Computed values

According to HISS, interstitial H near the a-HfO2/a-InGa3Zn2O8 interface (on the a-HfO2 side, 6.0 Å from interface 2, bonds: 1 O at charge +1, 2 Hf at charge -1) (remark: one site in one model; one charge is only metastable; not converged with the cell's size; the same calculation in HSE06 missed its lab check) has a thermodynamic transition level ε(+1/0) relative to the valence band maximum of amorphous InGa3Zn2O8 of 6.32 eV and a thermodynamic transition level ε(+1/-1) relative to the valence band maximum of amorphous InGa3Zn2O8 of 4.26 eV.
At the TASK level, an O vacancy near the interface of amorphous Al2O3 on amorphous InGa3Zn2O8 (0.3 Å into the amorphous InGa3Zn2O8 from interface 1, at a site bonded to 1 Al + 1 Ga + 1 Zn) (remark: one site in one model; a metastable level in HSE06; the glass itself may hold the carrier; includes a wider rearrangement of the stack; not converged with the cell's size; a lower structure may be missing; the same calculation in HSE06 missed its lab check) shows a thermodynamic transition level ε(+2/+1) relative to the valence band maximum of amorphous InGa3Zn2O8 of 2.38 eV.